| Compound | Space group | System | Functional | Result |
|---|---|---|---|---|
| CaNi2SnO6 (calcium nickel tin oxide) | No. 38 | - | PBE+U | lattice constant a 3.843 Å; lattice constant b 7.716 Å; lattice constant c 7.465 Å |
| VNbN2 (vanadium niobium nitride) | No. 156 | under 10 GPa | DFT (r2SCAN) | lattice constant a 3.485 Å; lattice constant c 12.51 Å; density 6.505 g/cm³; mean distance to the nearest neighbour 1.991 Å |
| SnMoS2Te2 | No. 187 | under 6 GPa | rev-vdW-DF2 | lattice constant a 3.502 Å; lattice constant c 12.04 Å; density 6.932 g/cm³; mean distance to the nearest neighbour 2.653 Å; shortest distance from Mo to its first shell of neighbours 2.707 Å; longest distance from Mo to its first shell of neighbours 2.707 Å |
| ordered Ta0.25Nb0.75C | No. 12 | under 3 GPa | DFT (r2SCAN) | lattice constant a 10.47 Å; lattice constant b 3.156 Å; lattice constant c 5.469 Å; density 9.477 g/cm³; mean distance to the nearest neighbour 2.225 Å; shortest distance from Ta to its first shell of neighbours 2.219 Å |